When the (311) surface plane of cubic MgZnSn in F-43m is calculated with r²SCAN, the surface energy is 0.85 J/m^2.
We ran r²SCAN on the (23-50) surface plane of hexagonal InMo3Te3 in P63/m (remark: perhaps lowered by a distortion) and found that its surface energy is 0.13 J/m^2.
When the (110) surface plane of tetragonal HgZnS2 in I-42d is calculated with r²SCAN, the surface energy is 0.38 J/m^2.
When the (111) surface plane of tetragonal CrNiRh2 in P4/mmm is calculated with r²SCAN, the surface energy is 2.11 J/m^2.
We ran r²SCAN on the (110) surface plane of orthorhombic Mg2InPN4 in Pmn21 and found that its surface energy is 1.55 J/m^2.
When the (100) surface of Mg18Zn8FeO27 in C2/m is calculated with r²SCAN, the surface energy is 1.01 J/m^2.
We ran r²SCAN on the (31-1) surface plane of monoclinic BiTeO4 in Cc and found that its surface energy is 0.74 J/m^2.
We ran r²SCAN on the (101) surface plane of tetragonal TiBe4 in I4/mmm (remark: perhaps lowered by a distortion) and found that its surface energy is 2.56 J/m^2.
We ran r²SCAN on the (100) surface of Ca4Al6O12Te in I-43m and found that its surface energy is 1.66 J/m^2.
We ran r²SCAN on the (110) surface of Na3GaS3 in P21/c and found that its surface energy is 0.34 J/m^2.
When the (110) surface plane of tetragonal CdZnGe2As4 in I-4 is calculated with r²SCAN, the surface energy is 0.63 J/m^2.
We ran r²SCAN+rVV10 on the (101) surface plane of monoclinic diselenium pentoxide in P21/c and found that its surface energy is 0.18 J/m^2.